Computed values

[r2SCAN+D3(BJ)-ATM+SOC] cubic YRhPdIn(1 1 0) slab (F-43m), 9.4 Å film: density of states within about 0.2 eV of the Fermi level = 0.511 states/eV per atom
[r2SCAN+SOC] Ti2TaMo3 (P4mm), (110) surface, 6.7 Å film: density of states within about 0.2 eV of the Fermi level = 0.918 states/eV per atom
[r2SCAN+rVV10] Pd2NiTe6 (P-31m) (remark: doubtful): density of states within about 0.2 eV of the Fermi level = 0.402 states/eV per atom
[WC] monoclinic La6NSe3S2(0 1 0) slab (C2/m), 12.3 Å film: density of states within about 0.2 eV of the Fermi level = 0.513 states/eV per atom
[WC] tetragonal VWSn(1 1 0) slab (I4/mmm), 8.9 Å film: density of states within about 0.2 eV of the Fermi level = 0.902 states/eV per atom, spin polarisation near the Fermi level = -5.28 %, largest spin moment on one atom = 0.945 μB
[GGA-PBEsol] B2 ScZn(1 1 0) slab (Pm-3m), 4.7 Å film: density of states within about 0.2 eV of the Fermi level = 1.606 states/eV per atom
[HSE] orthorhombic Rh5Sn(0 1 0) slab (Cmmm), 11.6 Å film: density of states within about 0.2 eV of the Fermi level = 0.834 states/eV per atom
[HSE] cubic FeCoGaSi(1 1 0) slab (F-43m), 5.9 Å film (remark: doubtful: the cells may be in different spin or electronic states, so their differences needn't come from the stated change): density of states within about 0.2 eV of the Fermi level = 0.419 states/eV per atom
[r²SCAN] monoclinic CSi7 (C2/m): density of states within about 0.2 eV of the Fermi level = 0.365 states/eV per atom
[GGA-PBEsol] Co2AlGe2 (P-3m1), (0001) surface, 4.7 Å film: density of states within about 0.2 eV of the Fermi level = 0.593 states/eV per atom
[HSE] tetragonal CuIn(1 0 0) slab (I4/m), 14.1 Å film: density of states within about 0.2 eV of the Fermi level = 0.332 states/eV per atom
[GGA-PBEsol] orthorhombic Mg2Y3Au3Zn(0 1 0) slab (Amm2), 19.5 Å film: density of states within about 0.2 eV of the Fermi level = 0.803 states/eV per atom